Task: estimate the r2SCAN on HSE06 geometries result for interstitial tantalum (Ta_i) in corundum (Al2O3) (Q = +1, S = 1, ~S6).
Answer: total aluminum spin population 0.12 electrons, total oxygen spin population 0.57 electrons and total tantalum spin population 1.31 electrons